{"formula": "wurtzite gallium mononitride", "sg": "P6_3mc", "case": "substitutional Al impurity at the Ga site, neutral, 1e20 defects/cm³, 300 K, relaxation-time approximation", "xc": "PBEsol (partly with r2SCAN force constants) + T-matrix and Boltzmann transport", "remark": "the same calculation in r2SCAN missed its lab check", "frequency at which the cumulative κ_L reaches 50% of its total [THz]": 2.5, "MFP below which phonons contribute 50% of the lattice thermal conductivity [nm]": 660}
{"formula": "zinc blende GeSi", "case": "substitutional Zr impurity at the Ge site, ordered model, neutral, Zr relaxed off the site, 1e20 defects/cm³, 300 K, relaxation-time approximation", "xc": "r2SCAN + T-matrix and Boltzmann transport", "remark": "this method missed its lab check; the real, disordered material conducts heat much less well", "frequency at which the cumulative κ_L reaches 50% of its total [THz]": 1.4, "MFP below which phonons contribute 50% of the lattice thermal conductivity [nm]": 820}